Computed values

Compound & Symmetry & Method & Remark & Result \\
\hline
LaAg$_2$Ga$_2$ & I4/mmm, no. 139 & DFT-r2SCAN & - & colour parameter L* 78; a* -1; b* 6; CIELAB chroma C* 6 \\
FrHg$_3$F$_9$ & P6/mmm, no. 191 & DFT-r2SCAN & - & real permittivity ε′ at 633 nm 0.20; dielectric loss factor ε″ at 633 nm wavelength 0.19 \\
Mo2(PO4)3 & P1 & r²SCAN+U shifted to the HSE06 gap & - & long-wavelength index of refraction 2.06; clamped-ion dielectric permittivity ε(∞) 4.24; 589 nm refractive index 1.73; birefringence in the long-wavelength limit 0.113; birefringence at a wavelength of 589 nm 0.232; direct-transition absorption onset at α = 1 × 10⁴ cm⁻¹ 1.27 eV \\
CoIrGe & Pnma, no. 62 & DFT-r2SCAN & - & nearest-neighbour Co–Ge distance 2.46 angstrom; nearest-neighbour Ir–Ge distance 2.48 angstrom \\
L12 CrPd$_3$ & - & DFT-r2SCAN & - & absorption cross section per unit volume of a small sphere in water from 400 to 700 nm 19 μm²/μm³; absorption cross section per unit volume of a small sphere in water from 700 to 1350 nm 3.4 μm²/μm³ \\
TlLaTiO$_4$ & P4/nmm, no. 129 & r²SCAN+rVV10 & - & number of electrons in occupied 4f states per La atom 0.2; occupied La 4f band center relative to the valence band maximum -1.45 eV; number of electrons in occupied 3d states per Ti atom 2.0; occupied Ti 3d band center relative to the valence band maximum -3.29 eV; number of electrons in occupied 2p states per O atom 4.8; occupied O 2p band center relative to the valence band maximum -2.16 eV \\
Cs$_2$K$_3$NpO$_6$ & C2/m, no. 12 & DFT-r2SCAN & - & hole effective mass along b 4.0 m₀; effective mass of holes at 5° to the bc-plane normal 6.0 m₀; hole effective mass at 5 degrees from the crystallographic c direction 17 m₀ \\
NiMn$_3$Cl$_8$ & C222, no. 21 & r²SCAN+U shifted to the HSE06 gap & - & long-wavelength index of refraction 1.81; clamped-ion dielectric permittivity ε(∞) 3.28; 589 nm refractive index 1.84; birefringence in the long-wavelength limit 0.020; birefringence at a wavelength of 589 nm 0.022; V$_d$ 36 \\
SrNi$_2$Cu & R3m, no. 160 & DFT-r2SCAN & - & first-neighbor distance r(Ni–Ni) 2.36 angstrom; nearest-neighbour Ni–Cu distance 2.39 angstrom; nearest-neighbour Sr–Ni distance 2.88 angstrom \\
KNaHfTe3 & C2/m & r²SCAN+rVV10 & - & average Bader volume of K 21.4 Å3; average Bader volume of Na 10.5 Å3; average Bader volume of Hf 15.3 Å3; average Bader volume of Te 48.0 Å3 \\
Y$_4$ZrCu$_5$ & P4/mmm, no. 123 & DFT-r2SCAN & - & absorption cross section per unit volume of a small sphere in water from 400 to 700 nm 27 μm²/μm³; absorption cross section per unit volume of a small sphere in water from 700 to 1350 nm 7.2 μm²/μm³ \\
TiFe6Ge6 & P6/mmm & DFT-r2SCAN & - & interband ε$_2$ at 0.5 eV 70; interband ε$_2$ at 0.75 eV 49; interband ε$_2$ at 1 eV 46; interband ε$_2$ at 1.25 eV 31; interband ε$_2$ at 1.5 eV 28; interband ε$_2$ at 2 eV 25 \\
CoNb4C2S4 & P2/m & DFT-r2SCAN & - & principal component of the electric field gradient at the cobalt site 1.03 ×10²¹ V/m²; EFG asymmetry parameter η at the Co site 0.81; Co quadrupolar coupling constant C$_Q$ (absolute value) 10.5 MHz; Co NQR frequency ν$_{NQR}$ (highest line) 2.08 MHz \\
Cs$_2$Co$_2$PdSe$_4$ & Fmmm, no. 69 & r²SCAN+rVV10 shifted to the HSE06 gap & - & long-wavelength index of refraction 2.63; clamped-ion dielectric permittivity ε(∞) 6.92; 589 nm refractive index 3.61; birefringence in the long-wavelength limit 0.310; birefringence at a wavelength of 589 nm 1.485; direct-transition absorption onset at α = 1 × 10⁴ cm⁻¹ 2.01 eV \\
Ca2Rh4Ge3Sb & P-4m2 & DFT-r2SCAN & - & bulk elastic modulus 123 GPa \\
Zr$_6$NbRh$_5$ & Immm, no. 71 & DFT-r2SCAN & - & real permittivity ε′ at 633 nm -5.8; dielectric loss factor ε″ at 633 nm wavelength 23 \\
Rh$_2$FeSi & I4/mmm, no. 139 & DFT-r2SCAN & - & net spin moment 1.03 μ_B/atom \\
TlGaPaCl$_6$ & P$\bar{3}$1c, no. 163 & r²SCAN+rVV10 & - & n-type DOS effective mass 15 m₀; effective density of states for electrons at T = 300 K 1.5e+21 cm^-3; spacing of the two lowest conduction bands in the spin channel of the CBM 0.00 eV; spin splitting between the conduction band edges 0.36 eV; density of states effective mass of holes 22 m₀; effective density of states at the valence band edge at 300 K 2.6e+21 cm^-3 \\
NpRu2Si2 & I4/mmm & DFT-r2SCAN & - & colour parameter L* 75; a* -2; b* 6; CIELAB chroma C* 6 \\
Co$_4$Ni$_{15}$Ga & P4/mmm, no. 123 & DFT-r2SCAN & - & Co 3d partial density of states at the Fermi level per eV per Co atom 1.30; Ni 3d partial density of states at the Fermi level per eV per Ni atom 0.77; Ga 4s partial density of states at the Fermi level per eV per Ga atom 0.058; Ga 4p partial density of states at the Fermi level per eV per Ga atom 0.19 \\
K3Tl(SeO4)2 & P-3m1 & r²SCAN+SOC & - & spin-splitting energy ΔE (VB) 0.00 meV; spin-splitting parameter α of the valence band 0.00 eV Å; CB spin splitting 0.00 meV; conduction-band spin-splitting coefficient α 0.00 eV Å \\
La$_3$Sc & I4/mmm, no. 139 & DFT-r2SCAN & metallic, and in good metals electrons carry most of the heat & B/G 1.61; longitudinal acoustic velocity 3.10 km s⁻¹; v$_t$ 1.81 km s⁻¹; Debye sound velocity v$_D$ 2.01 km s⁻¹; θ$_D$ 185 K; minimum lattice thermal conductivity 0.36 W/(m K) \\
LaPt$_5$Sb & R$\bar{3}$, no. 148 & DFT-r2SCAN & - & La 5d partial density of states at the Fermi level per eV per La atom 0.15; La 4f partial density of states at the Fermi level per eV per La atom 0.045; Pt 5d partial density of states at the Fermi level per eV per Pt atom 0.41; Sb 5s partial density of states at the Fermi level per eV per Sb atom 0.028; Sb 5p partial density of states at the Fermi level per eV per Sb atom 0.29 \\
AgNi$_2$F$_6$ & P$\bar{1}$, no. 2 & r²SCAN+U & - & volume per atom 12.7 Å³ per atom \\